Computed values

rev-vdW-DF2//r²SCAN+rVV10 run on anatase TiO2(001) ALD starting surface with 4.7 terminal hydroxyls (OH) per nm², reaction O-H* + SiH(NMe2)3 → O-SiH(NMe2)2* + HNMe2 (first ligand exchange), cell cross-section 1.28 nm² parallel to the surface (remark: not checked against measurements) finished: energy of reaction between isolated reactants and isolated products = -0.96 eV, reaction energy ΔE, separated reactants → separated products, at the most favorable site found = -1.06 eV, reaction energy from separated reactants to adsorbed products, before desorption = -1.03 eV, desorption energy of the volatile product = 0.06 eV
PBEsol at r²SCAN's lattice run on C-type yttrium oxide, Si-Al pair (Si_Y–Al_Y), charge +1, C1 symmetry, local vibrational mode: the 3rd highest of 5, mainly a stretch of O-Si (remark: its lab check passed, but had no case like this) finished: mode frequency (harmonic) = 736 cm^-1
r²SCAN ΔSCF on r²SCAN+rVV10 geometries run on HfO2(-111) (monoclinic, fluorinated, F coverage 18.3 nm⁻²), surface Hf atom (bonded to 4 F and 4 O; 2.2 Å below the adsorbate-free surface's top heavy atom) beside reacted AlHMe2 (split into CH3Al (on F) and CH4 (with no bond to the surface)), surface concentration Γ = 0.76 nm⁻² (remark: its lab check passed, but had no case like this; the surface is metastable, as it has a lower form; other products may be lower; less sure, as electrons probably drifted into a level that the hole pulls down; less sure for a transition metal in a compound) finished: Hf 4f7/2 CLS relative to the substrate component = 1.07 eV, Hf 4f7/2 final-state shift vs. the substrate line = 0.26 eV
PBEsol at r²SCAN's lattice run on 4H-silicon carbide, O-As pair (O_C–As_Si), 4H polytype, charge +1, Cs symmetry, atom: the defect's O, with 3 Si as neighbours finished: Einstein frequency along the stiffest axis (all other atoms fixed) = 536 cm^-1
r²SCAN on HSE06 geometries run on wurtzite GaN (space group P63mc), Cd on Ga's site next to Mn on Ga's site, charge 0, spin 3/2, about Cs symmetry, nucleus: Ga with 4 N at 1.94 to 1.95 Å, 3.22 Å from the atom with the most spin, mean of 2 alike (remark: the isotropic part lacks core polarization; in a test radical the isotropic part was over 25% off the all-electron value) finished: gallium-69 contact hyperfine constant = 23.0 MHz, dipolar hyperfine coupling T(⁶⁹Ga) (A∥ = A_iso + 2T) = 1.79 MHz
HISS run on O_i near the a-SiO2/1L-MoS2 interface, located 7.8 Å inside the amorphous SiO2 layer from interface 2, coordinated by 1 O + 1 Si at charge 0 and by 2 Si at charge -2 (remark: one site in one model; the same calculation in HSE06 missed its lab check) finished: defect level (0/-2) above the valence band edge of monolayer MoS2 = 1.16 eV
r²SCAN+rVV10 run on β-Si3N4(0001) with surface group densities of 6.0 nm⁻² for NH2 and 6.0 nm⁻² for NH, etch step (*N)2SiF2 + PF5(g) → (*N)SiF3 + *N(PF4) (PF5 breaking the Si-N back bond; once the site has reacted with 1 HF; the site also has a dative bond to *NH2), computational cell spanning 1.50 nm² in the surface plane finished: ZPE correction to E_ads (before reaction) = 0.01 eV, ΔE_ZPE for forming the product from the separated reactants = 0.05 eV
optB86b-vdW on r²SCAN geometries run on TiC (space group Fm-3m), Ca migration by the vacancy mechanism, on Ti's site, paired with a vacancy of Ti (remark: not checked against measurements; an upper bound; a lower path may be missing; activation energies built on it missed their lab check) finished: E_m (3D) = 4.49 eV, highest saddle-point energy for solute jumps, relative to the most stable solute–vacancy pair = 4.10 eV